Calculations on one impact of a neutral 50 eV Ar atom on α-cristobalite SiO2(101) with 4.9 single silanols per nm² (incident along the normal, aimed at a point 0.1 Å from the highest Si atom, on a line that passes 0.87 Å from O at the top and 1.68 Å from H 0.1 Å above the top, slab at 0 K) with DFT-r2SCAN (remark: not checked against measurements; a longer run might end differently; one trajectory, not a mean) yield a lasting energy change (of the relaxed slab and whatever left it, at rest, over the untouched slab and the free projectile) of 6.98 eV.
Calculations on one impact of a neutral 35 eV Ar atom on bare Si(100), with buckled dimers (p(2×2)) (incident along the normal, aimed at a point 0.1 Å from the highest Si atom, on a line that passes 0.10 Å from Si at the top and 1.82 Å from Si 1.4 Å below the top, slab at 0 K) with DFT-r2SCAN (remark: not checked against measurements; the slab is thin for this impact; not converged with the k-mesh; one trajectory, not a mean) yield a lasting energy change (of the relaxed slab and whatever left it, at rest, over the untouched slab and the free projectile) of 5.94 eV.
With DFT-r2SCAN, we obtain for one impact of a neutral 25 eV Ar atom on hydroxylated monoclinic HfO2(-111) with 2.3 singly coordinated and 2.3 bridging OH per nm², after OH-for-F exchange at 4.6 per nm² (normal incidence, aimed 0.1 Å from the highest Hf atom, on a line passing 1.88 Å from an F 0.6 Å above the top and 0.10 Å from an Hf 0.4 Å below the top, slab at 0 K) (remark: not checked against measurements; one trajectory, not a mean; too near zero to tell its sign) a lasting energy change (of the relaxed slab and whatever left it, at rest, over the untouched slab and the free projectile) of 0.01 eV.